r²SCAN predicts that tetragonal caesium superoxide has a calculated band gap of 0.00 eV.
WC predicts that MgCdZn<sub>2</sub>Si<sub>2</sub>O<sub>8</sub> (C2) (-1.5% (010) biaxial strain) has a calculated band gap of 2.61 eV.
SCAN predicts that HfRu2IrO8 (Pmmm) has a calculated band gap of 0.00 eV.
rVV10 gives ZrSeTe (P3m1) a calculated band gap of 0.00 eV.